Rb2MnBr2Cl2 [I4/mmm], 1 + 1 superlattice by LDA (remark: not the ground state) -> bulk modulus 30 GPa
Pd2Pt2CoNi [P21/m], 2 + 2 superlattice by EAM (force field) -> bulk modulus 226 GPa
SnPbSb2O4ICl [Amm2], 1 + 1 superlattice by MS2 -> hole mass (harmonic mean over directions) 1.062 m_e
Cr3Sn [P6_3/mmc] by HSE06 -> volume 14.1 Å³ per atom
La2AlFeO6 [Fm-3m], 1 + 1 superlattice by WC (remark: doubtful: the result may owe much to the strain of another method's geometry) -> net moment 0.47 μB per atom
Sc4CoZnGa2 [R-3m] by PBEsol -> density of states within about 0.4 eV of the Fermi level 0.569 states/eV per atom, spin polarisation near the Fermi level 3.61 %, largest spin moment on one atom 0.884 μB
NbWGa [I4mm] by PET-OMat-S (machine-learned potential) -> bulk modulus 187 GPa
CdHgC2N4 [P-3m1], 3 + 3 superlattice by r2SCAN -> theoretical band gap 1.35 eV
Cu3Sn [I4/mmm] by PBEsol -> density of states within about 0.4 eV of the Fermi level 0.255 states/eV per atom
CdSiN2 [I-42d] by HSE06 -> lattice constant a 4.795 Å, lattice constant c 8.178 Å, density 5.953 g/cm³, mean distance to the nearest neighbour 1.879 Å, mean distance from Si to its 4 nearest neighbours 1.746 Å
RbKAgP [Ama2] by PET-OMat-S (machine-learned potential) -> energy of formation -0.33 eV per atom
Cd2OTe [I-42d] by optB86b-vdW (remark: doubtful: it includes the strain energy of another functional's geometry) -> energy of formation -0.68 eV per atom
Zn2HfSnO6 [R3], 2 + 2 superlattice by optB88-vdW -> mean electron mass 0.30 electron masses
ordered TaTeSe1.5S1.5 [Pm], 1 + 1 superlattice by PBEsol -> energy of formation -0.52 eV per atom
TiCuAu [P6/mmm], 1 + 1 superlattice by r2SCAN -> energy of formation -0.18 eV per atom
TaSi [Pnma] by PBEsol -> energy of formation -0.47 eV per atom
CsKNbVN4 [Pmm2], 2 + 2 superlattice by SevenNet-0 (machine-learned potential) -> volume 20.1 Å³ per atom
Ru3P2 [P-3m1] by r2SCAN -> density of states within about 0.4 eV of the Fermi level 0.539 states/eV per atom
Sn2MoWO8 [Pmm2], 2 + 2 superlattice by PBEsol -> theoretical band gap 0.00 eV
rock-salt CdTe by MGGAC -> density of states within about 0.4 eV of the Fermi level 0.339 states/eV per atom
Pt2AuIn [I4/mmm] by SevenNet-l3i5 (machine-learned potential) -> energy of formation -0.32 eV per atom
PtAuAl [Cmmm], 1 + 1 superlattice by r2SCAN -> density of states within about 0.4 eV of the Fermi level 0.305 states/eV per atom, shear modulus (Hill average) 25.31 GPa, Young's modulus (Hill average) 72.18 GPa, Poisson's ratio (Hill average) 0.426, longitudinal speed of sound in a polycrystal 3.627 km/s, transverse speed of sound in a polycrystal 1.304 km/s
PtSnO [Pca2_1] by MACE-MPA-0 (machine-learned potential) -> volume 16.6 Å³ per atom
LaScAl4 [Pmma], 2 + 2 superlattice by r2SCAN -> bulk modulus 79 GPa
Hf4Ir3Rh3 [Cmme], 2 + 2 superlattice by r2SCAN -> energy of formation -0.85 eV per atom
paramontroseite VO2 by HSE06 -> largest spin moment on one atom 0.884 μB
orthorhombic Cu2GeSe3 by SCAN (remark: doubtful: it includes the strain energy of another functional's geometry) -> energy of formation -0.27 eV per atom [expt.: formation enthalpy = -173.9 kJ/mol (298 K, EMF)]
SiS2, 2D sheet, two layers, parallel, S over S by MS1 -> electron affinity 4.72 eV
Cd2TaN3 [Cmc2_1] by PET-OMAD-S (machine-learned potential) -> elastic Debye temperature 292.7 K
Nb2AgRuIr2Cu2 [Pmmm], 2 + 2 superlattice by PBEsol -> volume 14.4 Å³ per atom
Ba2CuAgSb2 [P-6m2], 1 + 1 superlattice by PBEsol -> energy of formation -0.74 eV per atom
SnAsSe3, 2D sheet by r2SCAN+D3(BJ) -> density of states within about 0.2 eV of the Fermi level 0.486 states/eV per atom